DFT results

Crystal  Space group  Case  Theory  Remark  Conduction band minimum below the vacuum level [eV]  experiment
magnetoplumbite-type SrAl12O19(10-12)  -  top layer a half layer of Al, then AlO, from the bulk band edges  HSE06  -  0.46  -
Tb3Cu3Sb4 (terbium copper antimonide)  #220  (211)-oriented surface, top layer Sb, then Tb, from the bulk band edges  HSE06  4f levels left out  3.72  -
zinc blende InSb(100)  -  top layer a half layer of In, then Sb, from the bulk band edges  r²SCAN+rVV10  -  4.39  InSb (F-43m): electron affinity 4.57 eV
C3H10N2TeZn(100)  #57  top layer H, then CH2, from the bulk band edges  HSE06  -  0.10  -